## O dangling bond backed by one Al near the amorphous Al2O3/monolayer WSe2 interface, 1.0 Å into the amorphous Al2O3 from interface 2
HSE06+D3(BJ) results
remark: one site in one model; shallow levels aren't counted; a nearby site is lower; a lower state of another sort isn't counted; the defect moves or rebonds away from this site
stable charge across the gap of monolayer WSe2: -1 e